V_O–2F complex near the interface of m-HfO2(001) on a-SiO2, 5.9 Å from interface 1 in m-HfO2 by r2SCAN meta-GGA (remark: one site in one model; its depth differs with its charge; the same calculation in HSE06 missed its lab check) -> height of the +1/0 charge-state transition level above the valence band maximum of monoclinic HfO2 0.67 eV